| formula | space group | case | functional | theoretical band gap [eV] |
|---|---|---|---|---|
| Ag2 Mg1 O4 Si1 | I-4 | at a pressure of 8 GPa | TASK | 1.94 |
| C₁₄H₁₆Cl₂N₂O₆ | P-1 | +2.4% equibiaxial strain in (100), other strain components zero | r2SCAN+D4 | 1.66 |